Simulation summary

VV (q = 0) in 3C-SiC with one back Sn and strain components (−2%, −1.1%, −2%) | r2SCAN energies of spin-polarised determinants | ES − ET: 0.16 eV
OV⁰ in 3C-SiC with back C at (−2, −0.9, −2)% strain | r2SCAN with broken-symmetry determinants | ES − ET: 0.12 eV
NV⁻ defect with cap-site Si and back-site Si in diamond strained by (0%, 0%, −1%) at 1% ¹³C and 10% ²⁹Si abundance | r2SCAN with broken-symmetry determinants | ES − ET: 0.12 eV